DFT results

[r²SCAN+rVV10] Si(001)-2×1 with adsorbed H on all spectator sites, band of the rock of SiH3 bonded to Ge (2 modes per cell) at the reacting site after the step Si2H6(g) → SiH3* + SiH3* (at the two atoms of one dimer (bare Si and bare Ge)), 2.4 nm² cell (remark: the product may have lower forms): intensity-weighted centroid of the harmonic frequencies = 505 cm⁻¹, harmonic frequency of the deuterated isotopologue (D replacing H) = 378 cm⁻¹